First-principles data

## the reaction CH2CHCH(CH2)O* → CH2CHCHCH2* + O* on Ir(100)
rev-vdW-DF2 results
C–O distance in the transition state, breaking bond: 2.11 Å
modulus of the imaginary harmonic frequency of the transition structure on a rigid slab: 311 cm⁻¹
Q_ads^TS (Bader, net): -0.71 e
zero-point vibrational energy correction to the forward reaction barrier: -0.09 eV

## dissociation of adsorbed CCHCH2CHCCHCO into adsorbed CCHCH2CHCCHC and O on Pt(111)
rev-vdW-DF2 results
C–O distance in the transition state, breaking bond: 1.99 Å
modulus of the imaginary harmonic frequency of the transition structure on a rigid slab: 373 cm⁻¹
Q_ads^TS (Bader, net): -0.86 e
zero-point vibrational energy correction to the forward reaction barrier: -0.08 eV

## scission of surface-bound CH3OH into surface-bound CH3 and OH on the Si/Ti termination of Ti5Si3(0001)
rev-vdW-DF2 results
remark: the program warned about an electronic state
C–O distance in the transition state, breaking bond: 1.85 Å
modulus of the imaginary harmonic frequency of the transition structure on a rigid slab: 531 cm⁻¹
Q_ads^TS (Bader, net): -0.40 e
zero-point vibrational energy correction to the forward reaction barrier: -0.16 eV

## the reaction CH3N(CH3)CH2C(CH3)O* → CH3CCH2N(CH3)CH3* + O* on Al-terminated Ni2Al3(10-11)
rev-vdW-DF2 results
remark: the barrier may be far too high, as the path may not begin at the reactant's lowest pose
C–O distance in the transition state, breaking bond: 2.06 Å
modulus of the imaginary harmonic frequency of the transition structure on a rigid slab: 347 cm⁻¹
Q_ads^TS (Bader, net): -2.13 e
zero-point vibrational energy correction to the forward reaction barrier: -0.07 eV